First-principles data

compound & symmetry & case & theory & remark & result & expt. \\
\hline
alpha-zirconium & - & - & PBE & - & DOS within ~0.2 eV of E$_{F}$ 1.025 states/eV per atom; average electron speed at the Fermi level 3.266 10⁵ m/s & - \\
NaH & I4/mmm & neutral H interstitial, under +1% of biaxial strain in the (001) plane, 32-atom cell & PBE & - & calculated maximum bandgap in the neighbourhood of the Fermi energy 2.566 eV; calculated HOMO-LUMO energy gap ΔE$_{HL}$ 0.648 eV & - \\
AgSnSe2 & R-3m & - & PBE & - & cell parameter a 4.070 angstrom; unit-cell edge length c 19.74 angstrom & - \\
PbLi$_{3}$ & Fm$\bar{3}$m, cubic & neutral lithium vacancy (next to 8 Li), in the lead-rich limit, using a cell of 32 atoms & PBE+D3(BJ) & doubtful: it includes the strain energy of another functional's geometry & energy of formation 0.79 eV & - \\
In$_{2}$PAs & R3m, rhombohedral & (11$\bar{2}$0)-oriented surface, 10.7 Å thick & PBE & - & nearest-neighbor distance averaged over all atoms 2.589 angstrom; vertical distance between the film's topmost and bottommost nuclei 9.249 angstrom; min. internuclear distance 2.541 angstrom & - \\
Pd$_{2}$Pt$_{3}$ & C2/m, monoclinic & lithium dopant on a palladium site, 1 out of 12 & PBEsol & - & cell parameter a 8.653 angstrom; b-axis length 3.890 angstrom; unit-cell edge length c 6.129 angstrom; ⟨d$_{NN}$⟩ (dopant site, 12-fold coordination) 2.717 angstrom; ΔV/V (per-atom volumes) -0.614 % & - \\
NbYN$_{2}$S & P$\bar{6}$m2, hexagonal & - & PET-OMat-S (machine-learned potential) & - & atomic volume 15.2 A^3/atom & - \\
cubic BaSnO3 & Pm-3m & - & PET-OMAD-S+D3(BJ) (machine-learned potential) & - & bulk modulus B$_{0}$ 158 GPa & bulk modulus = 145.87 GPa (cubic, ceramic, 298 K, about 95% dense, derived from measured E and G) \\
Li$_{4}$Cl$_{3}$Br & R$\bar{3}$m, rhombohedral & (11$\bar{2}$0)-oriented surface, 9.3 Å thick & HSE06 & - & electron affinity (EA) 1.51 eV & - \\
YNaC$_{2}$O$_{6}$ & C2, monoclinic & gallium dopant on a carbon site, 1 out of 6 & PBE & - & net spin magnetisation per cell 1 μ_B; maximum spin magnetic moment on a single atom 0.459 μ_B & - \\
HgZn4S5 & R3m & (11-20) surface, 7.7 Å film & PBEsol & - & valence band maximum below the vacuum level 5.96 eV & - \\
Zn$_{4}$MgSSe$_{4}$ & R3m, rhombohedral & (11$\bar{2}$0)-oriented surface, 8.0 Å thick & vdW-DF-C09 & - & valence band maximum below the vacuum level 6.01 eV & - \\
SnSiO4 & C2221 & - & PBE0@PBE & - & calculated minimum direct energy gap 5.610 eV & - \\
triclinic ruthenium tetraphosphide & - & (001)-oriented surface, 11.7 Å thick & PBEsol & doubtful: it includes the strain energy of another functional's geometry & γ$_{surf}$ 1.67 J/m² & - \\
Al4HfZrC5 & R3m & N substituting for C (site 4 of 5), 6.67% N & PBE & - & DOS within ~0.4 eV of E$_{F}$ 0.095 states/eV per atom & - \\
GaInTe$_{2}$ & R$\bar{3}$m, rhombohedral & neutral indium vacancy, 28-atom host supercell, chemical potentials taken from the elemental phases & LDA & - & energy of formation 0.48 eV & - \\
HfZrCN & Pmn21 & neutral C interstitial, 32-atom cell & PBE & - & largest atomic shift in the host crystal 0.349 angstrom & - \\
GeSi2N4 & P21/m & (010) surface, 7.4 Å film & PBEsol+D3 & - & electron affinity (EA) 4.76 eV & - \\
In$_{2}$SeS & Cm, monoclinic & two-dimensional (2D) nanosheet, layer count 1 & r2SCAN+rVV10 & - & enthalpy of formation -0.65 eV/atom & - \\
Al$_{2}$NiRu & P4/mmm, tetragonal & - & PBEsol & - & elastic stiffness c13 126.3 GPa; elastic stiffness c33 336.3 GPa; elastic stiffness c44 116.5 GPa & - \\
NiAs-type SnCu & P63/mmc & - & WC & - & calculated E$_{g}$ 0.00 eV & - \\
SnSSe & Cm, monoclinic & two-dimensional (2D) nanosheet, 2 layers thick & PBE+D3(BJ) & doubtful & electron affinity (EA) 5.15 eV & - \\
GaInSeTe & R3m, rhombohedral & bismuth dopant on a selenium site, +1% biaxial strain in the (0001) plane (indexed on the ordered cell), 1 in 7 & PBE+D3(BJ) & - & substitution energy E$_{sub}$ 1.04 eV & - \\
WC-type tantalum nitride & - & - & PBEsol & - & cell parameter a 2.926 angstrom; unit-cell edge length c 2.873 angstrom; density 15.19 g/cm^3; nearest-neighbor distance averaged over all atoms 2.218 angstrom; min. internuclear distance 2.218 angstrom & a = 2.933, c = 2.864 Å (WC type, formed under pressure); TaN (hexagonal, P-62m): density = 14.1 g/cm³ (directly measured, not X-ray density) \\